DFT results

Ta3C2 (11-20) [R-3m, rhombohedral], 9.4 Å thick layer
functional: PET-OMat-S (machine-learned potential)
surface energy: 3.21 J/m2

AgAl (100) [P4/mmm, tetragonal], 4.3 Å thick layer
functional: MACE-MPA-0 (machine-learned potential)
surface energy: 0.85 J/m2

Ga5PAs4 (100) [Imm2, orthorhombic], 7.9 Å thick layer
functional: DFT (PBEsol)
surface energy: 0.72 J/m2

AuCoS2 (10-10) [R-3m, rhombohedral], 5.7 Å thick layer
functional: DFT (r2SCAN)
surface energy: 1.10 J/m2